Calculated properties

[a collision-limit estimate on ωB97M-V//PBE0-D3(BJ)] gas-phase reaction AlCl3(C2H4) → AlCl3 + C2H4 (remark: not checked against measurements): log10 of an upper bound on the high-pressure rate constant in s⁻¹ (200 °C) = 10.7, log10 of an upper bound on the high-pressure rate constant in s⁻¹ (300 °C) = 11.8, log10 of an upper bound on the high-pressure rate constant in s⁻¹ (400 °C) = 12.5